PBEsol ΔSCF on r2SCAN+rVV10 geometries gives a surface Zn atom (bonded to 3 O, and to N of the adsorbate; 0.1 Å above the adsorbate-free surface's top heavy atom; one of 2 alike) beside the adsorbed product of the step SiH(NMe2)3 → SiH(NMe2)2* + NMe2* on clean (101̄0) surface of wurtzite ZnO (0.75 nm⁻² coverage) (remark: its lab check passed, but had no case like this; the product may have lower forms) a Zn 2p3/2 CLS relative to the substrate component of -0.14 eV. HSE06 ΔSCF on r2SCAN+rVV10 geometries gives a Zn atom (bonded to 2 C, and to O of the surface) of intact adsorbed ZnEt2 on am-InGaZnO₄ with a surface OH concentration of 6.9 per nm² (0.43 nm⁻² coverage) (remark: its lab check passed, but had no case like this; one small patch, and a learned potential made the glass; the surface is metastable, as it has a lower form) a Zn 2p3/2 CLS relative to the substrate component of 0.50 eV.